LAK on r²SCAN geometries gives a Ga atom (bonded to 4 O; 3.96 Å from the defect) at an O vacancy holding two H (charge 0; as two H on metals; the missing O was bonded to 2 Ga and 2 Zn; nearest metals Ga at 1.8 Å, Zn at 2.1 Å, Ga at 2.7 Å, Zn at 2.7 Å and Zn at 3.6 Å) in amorphous InGaZnO4 of low density (5.24 g/cm³) (remark: such values missed their lab check; a learned potential made the glass; includes a lasting rearrangement of the glass) a ⁷¹Ga quadrupole coupling C_Q (eQV_zz/h) of 19.5 MHz.